Computed values

ωB97X-D3(BJ) predicts that the formation of [RhH(GeH$_3$)(acac)(CO)] by gas-phase oxidative addition of GeH$_4$ to [Rh(acac)(CO)] (acac: acetylacetonate) has a Hirshfeld charge of Rh in the first reactant of 0.26 e, a r(Ge-H) for the reacting bond of reactant 2 of 1.53 Å, a Mayer bond order of the reacting Ge-H bond in the second reactant of 0.96 and a Hirshfeld charge on Ge in the second reactant of 0.24 e.